Computed values

- tetragonal ordered PbS<sub>0.6</sub>Te<sub>0.4</sub> (space group I-4m2, tetragonal): DFT-LDA (remark: doubtful: it includes the strain energy of another functional's geometry) formation energy -0.18 eV per atom
- rhombohedral BiIn<sub>2</sub>GaO<sub>6</sub> (space group R3, rhombohedral): MACE-MPA-0 (machine-learned potential) formation energy -1.64 eV per atom
- trigonal MgB<sub>2</sub>C<sub>2</sub> (space group P-3m1, trigonal): DFT (PBE) formation energy -0.01 eV per atom
- hexagonal ScI<sub>3</sub>O<sub>9</sub> (space group P6<sub>3</sub>, hexagonal): DFT-LDA formation energy -1.00 eV per atom